DFT results

VO2 [Pna21]
functional: r2SCAN+U
crystal density: 4.18 g cm⁻³
E_compound − E_competing phases: 72 meV per atom
lab value: VO2 (monoclinic, P21/c): density 4.65 g/cm³ (X-ray density)

tetragonal AgMoF₈ [P4₂/m, no. 84]
functional: r2SCAN+U
crystal density: 4.17 g cm⁻³
E_compound − E_competing phases: 95 meV per atom

trigonal Sr₃LuTa₇O₂₂ [P312, no. 149]
functional: DFT (r2SCAN)
crystal density: 7.97 g cm⁻³
E_compound − E_competing phases: 53 meV per atom
cohesive energy Ec: 7.16 eV per atom

monoclinic NbSe₂Cl₂ [C2/m, no. 12]
functional: DFT (PBE)
crystal density: 3.64 g cm⁻³
E_compound − E_competing phases: 15 meV per atom
cohesive energy Ec: 3.99 eV per atom

orthorhombic strontium iodide (SrI₂) [Pnma, no. 62]
functional: DFT (PBE)
crystal density: 4.21 g cm⁻³
E_compound − E_competing phases: 13 meV per atom
cohesive energy Ec: 3.13 eV per atom
lab value: SrI2 (Pbca): density 4.55 g/cm³, cohesive energy 234.3 kcal/mol (298 K)

TiV2O7 [P21/m]
functional: r2SCAN+U
crystal density: 3.70 g cm⁻³

tetragonal Mn₂Co₅P [P4/mmm, no. 123]
functional: DFT (r2SCAN)
crystal density: 8.04 g cm⁻³
cohesive energy Ec: 4.38 eV per atom
density of states at the Fermi level: 0.45 per eV per atom

tetragonal gallium antimonate (GaSbO₄) [I4₁md, no. 109]
functional: r2SCAN+rVV10
crystal density: 6.62 g cm⁻³
E_compound − E_competing phases: -106 meV per atom
cohesive energy Ec: 4.74 eV per atom
lab value: GaSbO4 (tetragonal, P42/mnm): density 6.57 g/cm³ (powder, from lattice parameters, X-ray density)

rhombohedral Hf₁₂SeS₂ [R-3, no. 148]
functional: DFT (r2SCAN)
crystal density: 11.99 g cm⁻³
cohesive energy Ec: 6.20 eV per atom
density of states at the Fermi level: 0.571 per eV per atom

tetragonal ScPt₂Al₄ [P4/mmm, no. 123]
functional: DFT (PBE)
crystal density: 7.73 g cm⁻³
cohesive energy Ec: 5.05 eV per atom
density of states at the Fermi level: 0.20 per eV per atom

tetragonal GdFe₂B₂ [I4/mmm, no. 139]
functional: DFT (r2SCAN)
crystal density: 7.85 g cm⁻³
cohesive energy Ec: 5.45 eV per atom
density of states at the Fermi level: 0.33 per eV per atom

Mg2Be2ZrN4 [R-3m]
functional: DFT (r2SCAN)
crystal density: 4.19 g cm⁻³
E_compound − E_competing phases: 60 meV per atom
cohesive energy Ec: 5.31 eV per atom

tetragonal Cu₆NbVSe₈ [P-42m, no. 111]
functional: DFT (r2SCAN)
crystal density: 5.41 g cm⁻³
E_compound − E_competing phases: 0 meV per atom
cohesive energy Ec: 4.01 eV per atom

tetragonal Bi₃O₂Se₃ [I4/mmm, no. 139]
functional: r2SCAN+rVV10
crystal density: 8.24 g cm⁻³
E_compound − E_competing phases: 39 meV per atom
cohesive energy Ec: 3.48 eV per atom

cubic antiperovskite Ca₃BiN
functional: DFT (PBE)
crystal density: 4.81 g cm⁻³
E_compound − E_competing phases: -215 meV per atom
cohesive energy Ec: 3.73 eV per atom

monoclinic Sr₂CoSbO₆ [P2₁/c, no. 14]
functional: DFT (r2SCAN)
crystal density: 6.06 g cm⁻³
E_compound − E_competing phases: 29 meV per atom
cohesive energy Ec: 5.02 eV per atom